Computed values

| Crystal | Space group | Case | Functional | Result |
|---|---|---|---|---|
| La3 Sn2 Zn2 | Immm, no. 71 | - | MS2 | density of states within about 0.4 eV of the Fermi level 0.848 states/eV per atom |
| N6 Nb3 Ta2 V1 | P-6m2, no. 187 | - | r2SCAN | density of states within about 0.4 eV of the Fermi level 0.250 states/eV per atom |
| Fe1 Mn2 Ni9 | P-3m1, no. 164 | - | optB88-vdW | density of states within about 0.4 eV of the Fermi level 0.959 states/eV per atom; spin polarisation near the Fermi level -7.96 %; largest spin moment on one atom 3.248 μB |
| Ba2SrLa3Ca6 | I4mm | +1.5% biaxial strain in the (110) plane | HSE06 | density of states within about 0.4 eV of the Fermi level 1.170 states/eV per atom; energy relative to the unstrained cell 1.412 meV/atom; mean in-plane stress, positive in tension 0.334 GPa |
| Si1 Zr3 | Pm-3n, no. 223 | - | LDA | density of states within about 0.4 eV of the Fermi level 1.179 states/eV per atom |
| Sr6Mg3Zn2Cu | Cmmm | - | HSE06 | density of states within about 0.4 eV of the Fermi level 0.720 states/eV per atom; highest zone-centre vibration of the computed cell 160.2 cm⁻¹; energy of mixing from Sr2MgZn and Sr2MgCu in the P4/mmm structure 3.054 meV/atom |
| RuO2 | Pnnm | on the lattice of RuN2 | TM | density of states within about 0.4 eV of the Fermi level 0.627 states/eV per atom |
| Sc6 Se12 Te1 | R-3, no. 148 | - | PBEsol | density of states within about 0.4 eV of the Fermi level 0.237 states/eV per atom |